First-principles data

We ran r2SCAN on an O atom (bonded to 2 In and 1 Zn; 2.87 Å from the defect) at an O vacancy holding one H (charge +1; as H on metal; the missing O was bonded to 2 In and 1 Zn; nearest metals In at 2.1 Å, In at 2.1 Å, Zn at 2.7 Å, Zn at 3.6 Å and Zn at 3.6 Å) in low-density amorphous structure of InGaZnO4 at 5.53 grams per cubic centimetre (remark: such values missed their lab check; a learned potential made the glass) and found that its quadrupole coupling C_Q of ¹⁷O is 4.16 MHz and its field-gradient asymmetry η is 0.76.